## cubic CaF$_2$(111)/rhombohedral NaBiO$_3$(0001) heterointerface
r²SCAN+rVV10 with HSE06 band edges results
band offset VBM(film) − VBM(substrate): -2.44 eV
band offset CBM(film) − CBM(substrate): 4.42 eV

## HfO$_2$(100) [Pca2$_1$]/hexagonal ZnO(10$\bar{1}$0) heterointerface
r²SCAN+rVV10 with HSE06 band edges results
band offset VBM(film) − VBM(substrate): -1.19 eV
band offset CBM(film) − CBM(substrate): 2.33 eV
observed: the interface of HfO2 with ZnO: conduction band offset 2.29 eV (HfO2's edge is the higher)

## cubic BP(110)/SiC(110) [F$\bar{4}$3m] heterointerface
r²SCAN+rVV10 with HSE06 band edges results
band offset VBM(film) − VBM(substrate): 1.56 eV
band offset CBM(film) − CBM(substrate): 1.29 eV

## Fm-3m SrF2(111) on P-421m BaS3(100), fit 2
r²SCAN+rVV10 with HSE06 band edges results
band offset VBM(film) − VBM(substrate): -4.54 eV
band offset CBM(film) − CBM(substrate): 2.08 eV

## cubic CuBr(110)/cubic Si(110) heterointerface
r²SCAN+rVV10 with HSE06 band edges results
band offset VBM(film) − VBM(substrate): -0.777 eV
band offset CBM(film) − CBM(substrate): 0.294 eV

## cubic SrF$_2$(110)/orthorhombic Sc$_2$Te$_3$(001) heterointerface
r²SCAN+rVV10 with HSE06 band edges results
band offset VBM(film) − VBM(substrate): -6.44 eV
band offset CBM(film) − CBM(substrate): 2.30 eV

## Fm-3m PbF2(111) on Fm-3m Rb2Se(111)
r²SCAN+rVV10 with HSE06 band edges results
band offset VBM(film) − VBM(substrate): -2.30 eV
band offset CBM(film) − CBM(substrate): 0.500 eV

## cubic SrCl$_2$(110)/cubic Mg$_2$Sn(110) heterointerface, lattice match 4
r²SCAN+rVV10 with HSE06 band edges results
band offset VBM(film) − VBM(substrate): -5.56 eV
band offset CBM(film) − CBM(substrate): 1.05 eV

## cubic GaP(110)/cubic SiC$_2$N$_4$(110) heterointerface
r²SCAN+rVV10 with HSE06 band edges results
band offset VBM(film) − VBM(substrate): 1.78 eV
band offset CBM(film) − CBM(substrate): -1.57 eV

## tetragonal CuAlSe$_2$(110)/tetragonal AlGaAs$_2$(100) [zincblende (110)] heterointerface
r²SCAN+rVV10 with HSE06 band edges results
band offset VBM(film) − VBM(substrate): -0.548 eV
band offset CBM(film) − CBM(substrate): 0.0115 eV

## Fm-3m BaO(100) on Fm-3m LaP(100)
r²SCAN+rVV10 with HSE06 band edges results
band offset VBM(film) − VBM(substrate): -2.14 eV
band offset CBM(film) − CBM(substrate): 1.01 eV

## cubic InP(111)B/hexagonal YSF(0001) heterointerface
r²SCAN+rVV10 with HSE06 band edges results
band offset VBM(film) − VBM(substrate): 1.98 eV
band offset CBM(film) − CBM(substrate): -0.174 eV

## hexagonal ZnO(10$\bar{1}$0)/rhombohedral CaSnO$_3$(01$\bar{1}$2) heterointerface
r²SCAN+rVV10 with HSE06 band edges results
band offset VBM(film) − VBM(substrate): 1.20 eV
band offset CBM(film) − CBM(substrate): -1.08 eV

## Fm-3m SrO(100) on R-3m CsICl2(12-32)
r²SCAN+rVV10 with HSE06 band edges results
band offset VBM(film) − VBM(substrate): 1.71 eV
band offset CBM(film) − CBM(substrate): 3.28 eV

## Sb2Se3(100)/Cs2PtCl6(110) heterojunction
r²SCAN+rVV10 with HSE06 band edges results
band offset VBM(film) − VBM(substrate): 2.20 eV
band offset CBM(film) − CBM(substrate): 0.382 eV

## tetragonal ZrO$_2$(101)/trigonal MgCl$_2$(0001) heterointerface
r²SCAN+rVV10 with HSE06 band edges results
band offset VBM(film) − VBM(substrate): 1.27 eV
band offset CBM(film) − CBM(substrate): -0.0404 eV